{"compound": "amorphous In-Ga-O with In:Ga = 3:1", "system": "O atom (bonded to 2 In and 1 Ga; to 2 In and 2 Ga without the defect; 2.48 Å from the defect) at an O vacancy holding one H (charge -1; as H on metal; the missing O was bonded to 2 In and 1 Ga; nearest metals In at 2.0 Å, In at 2.0 Å, In at 3.4 Å, In at 3.4 Å and In at 3.5 Å)", "method": "r²SCAN", "remark": "not checked against measurements; a learned potential made the glass; metals trap two of the electrons, and in HSE06 such forms are almost never as stable as charge +1; without the cell's charged background, about 0.2 eV higher per unit of positive charge; with the core hole its sign may differ", "initial-state ΔBE(O 1s) vs. the O mean in the defect-free film [eV]": -0.24, "O 1s binding energy shift without final-state effects, relative to the same atom in the absence of the defect [eV]": -0.66}
{"compound": "interstitial H in amorphous In-Ga-Zn oxide (In:Ga:Zn = 2:2:1)", "system": "mean over samples", "method": "r2SCAN + transition-state theory", "remark": "a learned potential made the glass; the activation energy is too high, to judge by measurements", "base-10 logarithm of the defect diffusivity in cm²/s at 100 °C in the +1 charge state": -17.9, "base-10 logarithm of the defect diffusivity in cm²/s at 200 °C in the +1 charge state": -14.5, "base-10 logarithm of the defect diffusivity in cm²/s at 300 °C in the +1 charge state": -12.2, "base-10 logarithm of the defect diffusivity in cm²/s at 400 °C in the +1 charge state": -10.6}
{"compound": "isolated Sc⁰–Tc⁰ atom pair", "system": "b = 0 trajectory on the lowest electronic state found, as a function of relative translational energy", "method": "scalar-relativistic Hartree-Fock", "remark": "not checked against measurements", "apsis of the collision at 3000 eV [Å]": 0.3978}
{"compound": "antipolar orthorhombic (Pbca) Hf0.5Zr0.5O2 with Ge on 6.25% of the cation sites", "system": "stress-free, one quasi-random Hf15Zr15Ge2O64 cell", "method": "HSE06 on r2SCAN+rVV10 geometries", "remark": "not checked against measurements", "calculated bandgap (counting any defect levels) [eV]": 5.1}
{"compound": "reaction SeHI(g) + e⁻ → SeH(g) + I⁻(g)", "method": "B2GP-PLYP-D3(BJ)//ωB97X-D3(BJ)", "remark": "not checked against measurements", "reaction threshold energy from thermochemistry at 0 K [eV]": -1.25}
{"compound": "CO2* → CO* + O* on the Si-terminated Mo5Si3(110) surface", "method": "optB88-vdW//rev-vdW-DF2", "remark": "the same calculation in rev-vdW-DF2 missed its lab check", "reaction barrier measured from the adsorbed reactant [eV]": 0.48, "Ea,app (from the gas-phase reactant) [eV]": -0.19}
{"compound": "clean (0001) surface of ruthenium", "system": "reaction HfI4 → HfI3* + I* at a full inhibitor layer of butylphosphonic acid (bound by BuPO3H2 → PC4H10O3* + ½ H2; 5.7 per nm²), less one molecule per cell,, 1.57 nm² slab cell, gas phase at 10 Pa", "method": "transition-state theory on r2SCAN+rVV10", "remark": "not checked against measurements; from a constrained structure, not a true saddle; includes a rearrangement of the surface; the inhibitors move aside, over an unknown barrier; the reference layer relaxed to a lower form; the top may be a constrained point on the way into the layer; with estimated vibrations", "log10 of the net turnover frequency in s⁻¹ at 150 °C, neglecting competing reactions": -20.7, "log10 of the net turnover frequency in s⁻¹ at 250 °C, neglecting competing reactions": -17.1, "log10 of the net turnover frequency in s⁻¹ at 350 °C, neglecting competing reactions": -14.7}
{"compound": "TiN(111) covered by a complete O layer continuing the N sublattice, with H on one third of the O atoms", "system": "reaction RuCp2 → C10H9Ru* + H* (by C-H scission; RuCp2 = bis(cyclopentadienyl)ruthenium), 0.93 nm² slab cell, gas phase at 10 Pa", "method": "transition-state theory on rev-vdW-DF2//r2SCAN+rVV10", "remark": "this method missed its lab check on sticking probabilities; a structure isn't fully relaxed; with estimated vibrations", "common logarithm of the forward reaction rate coefficient (per second, from the adsorbed state) at 250 °C": -18.8}